DFT results

Formula  Space group  Case  Method  Remark  me* [m_e]
CoPSe  Pca2_1  -  DFT-LDA  -  1.74
Na2ScSbSe4  P2/m  -  DFT (PBEsol)  doubtful  0.21
W2SeTe3  P2/m  sheet, 1-layer slab  r2SCAN+rVV10  -  0.35
Ga2Al2NP3  P3m1  -  HSE06 hybrid DFT  -  0.20
Hf2ZrS4Se2  C2  sheet, 3L  r2SCAN+D3(BJ)  doubtful  0.47
MgSnGe2O6  R3  -  r2SCAN+SOC  -  0.35
Rb2TeSe2  Cmc21  -  DFT (PBEsol)  -  0.56
ScTl5S4  C2/m  -  rVV10  doubtful: the gap is so narrow that the bands may be inverted  0.36
InGaS3  Cc  -  DFT (PBEsol)  -  0.21
SnSe  P2_1/m  -  EV93  -  0.20
Zr4SeS7  R3m  -  mTASK  -  0.38
Cu2TeBr6  R-3  sheet, 2L  DFT-LDA  -  0.37
RbBaBr3  Pmmn  -  HSE12s  -  0.39
YScN2  Pmmm  -  r2SCAN meta-GGA  doubtful  0.22
Cs2Ca2H2Cl3F  Fmmm  -  r2SCAN meta-GGA  -  0.64
In2S3  Cm  sheet, 3L  rVV10  doubtful  0.40
La2YLuO4Te2  Amm2  -  r2SCAN+rVV10  -  3.77
Bi2WO6  C2/m  -  r2SCAN meta-GGA  -  2.68
Ba3RaF8  Pm-3m  -  DFT (PBEsol)  -  0.47
Ru2SbAsS2  P2_1  -  DFT (PBEsol)  -  0.92
PoBiBr  P3m1  -  HSE06+D3(BJ)  -  0.13
CaZnSiGeN4  I-4  -  DFT-LDA  -  0.29
CdGa2GeO6  C2/c  -  r2SCAN meta-GGA  -  0.30
Cs5AuAs2  R-3m  -  r2SCAN meta-GGA  -  0.47